Calculated properties

| crystal | space group | theory | result |
|---|---|---|---|
| Ta3NbW | C2/m | DFT-r2SCAN | mean Bader charge (Ta) 0.23 e; mean Bader charge (Nb) 0.17 e; mean Bader charge (W) -0.88 e |
| Ca2Pt3Al9 | C2/c | DFT-r2SCAN | energy of formation -0.9 eV per atom |
| CsYP₂Se₇ | C2 | r2SCAN+rVV10 | electron mass (at 9° from the normal to the bc plane) 0.30 m_e; electron mass (along b) 0.49 m_e; electron mass (at 9° from c) 3.0 m_e |
| Ti₄Mo₂Al₃C₃ | C2/c | DFT-r2SCAN | energy of formation -0.7 eV per atom |
| K₂NaBiBr₆ | P2₁/c | r2SCAN+rVV10 shifted to the HSE06 gap | refractive index at 589 nm (at 13° from a) 2.01; refractive index at 589 nm (at 21° from c) 2.01; refractive index at 589 nm (along b) 2.02 |
| AgCuFeO₄ | C2/m | r2SCAN+U | nearest neighbours (Cu–O) 1.86 Å; nearest neighbours (Fe–O) 1.87 Å; nearest neighbours (Ag–O) 2.17 Å |
| RbBi(SCN)₄ | P2₁2₁2 | DFT-r2SCAN | elastic constant (C44) 6.3 GPa; elastic constant (C55) 7.3 GPa; elastic constant (C66) 10.5 GPa |
| C₁₅H₉BrCl₂O | P1̄ | r2SCAN+rVV10 | quadrupole coupling size (Br) 554 MHz; highest NQR line (Br) 278 MHz |
| Sc₂WC₂ | C2/c | DFT-r2SCAN | absorption of a small sphere in water (400 to 700 nm) 17 μm²/μm³; absorption of a small sphere in water (700 to 1350 nm) 7.8 μm²/μm³ |
| CrHfN₂ | I4₁/amd | DFT-r2SCAN | net moment 0.7 μB per atom |
| SrLaCuSi3 | Fmmm | DFT-r2SCAN | interband ε2 (0.5 eV) 17; interband ε2 (0.75 eV) 16; interband ε2 (1 eV) 16; interband ε2 (1.25 eV) 13; interband ε2 (1.5 eV) 15; interband ε2 (2 eV) 13 |
| RhIr₃Ge₄ | Pm | DFT-r2SCAN | elastic constant (C11) 378 GPa; elastic constant (C12) 154 GPa; elastic constant (C13) 133 GPa; elastic constant (C22) 175 GPa; elastic constant (C23) 154 GPa; elastic constant (C33) 267 GPa |
| SrGeF₆ | R3̄m | DFT-r2SCAN | electron mass (in the ab plane) 0.61 m_e; electron mass (along c) 0.59 m_e |
| CH₄N₈O₄ | Pc | r2SCAN+rVV10 | field gradient Vzz (C) 1.32 ×10²¹ V/m²; field gradient's asymmetry (C) 0.91 |
| ordered Rb₂PtAs₀.₅P₀.₅ | Amm2 | r2SCAN+rVV10 | mean Bader charge (Rb) 0.73 e; mean Bader charge (Pt) -0.64 e; mean Bader charge (As) -0.90 e; mean Bader charge (P) -0.74 e |
| Zr₂CoZn | P4/mmm | DFT-r2SCAN | log moment slope with log volume 0.87; hydrostatic bulk modulus 121 GPa |